Computed values

Formula, Space group, Case, Method, Remark, Result
monoclinic BiIn3Sb2Te9, Cm, "free-standing 2D crystal, 1-layer slab", rVV10, -, E_f -0.10 eV/atom
rhombohedral La6RuIr2Rh, R3, "neutral native Rh interstitial (Rh(i)), 30-atom simulation cell", PBEsol, -, mean density of states in a window of roughly ±0.4 eV centred on E_F 0.529 states/eV per atom
tetragonal Zr2Pt3NiSi4, P-4m2, "neutral vacancy on the Pt sublattice (V(Pt)) (5-fold site), 40-atom supercell, referenced to the pure elements", SOGGA, doubtful: it includes the strain energy of another functional's geometry, E_f 3.59 eV
SrSbO2Cl, Cmcm, -, vdW-DF2, -, calculated E_g^dir 3.310 eV
trigonal Nb2W2S7Te, P3m1, -, GFN1-xTB (tight binding), -, mean density of states in a window of roughly ±0.4 eV centred on E_F 0.585 states/eV per atom
tetragonal Ni2B, I4/mcm, "Ta on the Ni site (Ta(Ni)), 1 out of 16", HSE06, -, mean density of states in a window of roughly ±0.4 eV centred on E_F 0.280 states/eV per atom
α-NiMoO4, -, "Pt on the Mo site (Pt(Mo)) (site 1 of 2), 1 out of 4", PBEsol+DMFT, -, largest lasting magnetic moment of any d shell in the paramagnetic regime 1.814 μ_B; largest instantaneous d-electron local moment 1.875 μ_B
HfTi4N5, I4/mmm, "(110) surface, 6.4 Å film", HSE06, doubtful: it includes the strain energy of another functional's geometry, E_surf 1.34 J/m²
tetragonal Pb2SSe(110), I41/amd, 6.4 Å thick layer, r2SCAN, -, E_surf 0.61 J/m²
melilite-type Be2Y2SiO7, -, -, HSE06, -, E_f -3.32 eV/atom
tetragonal Ag2AuVTe4, P-42m, -, LDA, -, cell volume per atom 28.7 Å3/atom
orthorhombic CaCu2O4, Pmna, "Hg on the Cu site (Hg(Cu)), 1 out of 8", PBEsol, doubtful: two programs disagree under PBEsol, substitutional energy 1.78 eV